First-principles data

## Ge3Si5 (Amm2), -1% biaxial strain in the (100) plane
PBEsol results
remark: doubtful: the gap is so narrow that the bands may be inverted
hole conductivity effective mass (directional harmonic mean): 0.176 m_0